Calculated properties

Within ωB97M-V//r²SCAN+rVV10, the reaction [C2H2N3]* + HfCp(NMe2)3 → NMe2* + [C2H2N3]Hf(C5H5)(NMe2)2 (HfCp(NMe2)3 = (cyclopentadienyl)tris(dimethylamido)hafnium) at a full inhibitor layer of 1,2,4-triazole (bound by triazole + OH* → C2H2N3* + H2O; 3.4 per nm²) on amorphous SiO<sub>2</sub> surface bearing 4.1 OH groups per nm² (1.45 nm² cell) (remark: not checked against measurements; one patch of a glass that a learned potential made; the by-product is still bonded; the slab has a lower form) is found to have a reaction energy (from the separated reactants to an intermediate that still holds the by-product) of -1.35 eV.
Within optB88-vdW//rev-vdW-DF2, the surface reaction CuCl(ads) + H(ads) → Cu(ads) + HCl(ads) on Cu(111) (remark: this method puts whole depositions too far uphill) is found to have a reaction energy (each species adsorbed separately) of 1.15 eV.